Computed values

cubic gallium phosphide, interstitial H atom (H_i), charge 0, spin 1/2, about C3v symmetry, nucleus: P with 4 Ga at 2.35 to 2.36 Å, 4.52 Å from the atom with the most spin, mean of 6 alike; r2SCAN on HSE06 geometries (remark: this charge is never the stable one; the isotropic part lacks core polarization); isotropic component of the phosphorus-31 hyperfine tensor 12.9 MHz; axial hyperfine parameter b of phosphorus-31 (with A∥ = a + 2b) 2.10 MHz
zinc-blende indium phosphide, O incorporated on the P sublattice (OP), charge 0, spin 1/2, about Td symmetry, nucleus: P with 4 In at 2.56 Å, 7.23 Å from the atom with the most spin, mean of 12 alike, the lower in isotropic coupling's size of 2 such; PBEsol on HSE06 geometries (remark: the isotropic part lacks core polarization; in a test radical the isotropic part was over 25% off the all-electron value); isotropic component of the phosphorus-31 hyperfine tensor 3.28 MHz; axial hyperfine parameter b of phosphorus-31 (with A∥ = a + 2b) 0.34 MHz
low quartz (silica), P incorporated on the O sublattice (PO), charge 0, spin 1/2, about C1 symmetry, nucleus: P with 2 Si at 2.16 to 2.17 Å, part of the defect and with the most spin; HSE06 hybrid DFT (remark: the isotropic part lacks core polarization); isotropic component of the phosphorus-31 hyperfine tensor 135 MHz; axial hyperfine parameter b of phosphorus-31 (with A∥ = a + 2b) 282 MHz
beta-silicon nitride, C–P defect pair (CN–PSi), charge -1, spin 1/2, on the N site with 3 Si at a mean 1.74 Å, about Cs symmetry, nucleus: P with 1 C at 1.71 Å and 3 N at 1.73 to 1.82 Å, part of the defect and with the most spin; PBEsol on HSE06 geometries (remark: this charge is never the stable one; the isotropic part lacks core polarization; in a test radical the isotropic part was over 25% off the all-electron value); isotropic component of the phosphorus-31 hyperfine tensor 2671 MHz; axial hyperfine parameter b of phosphorus-31 (with A∥ = a + 2b) 91.6 MHz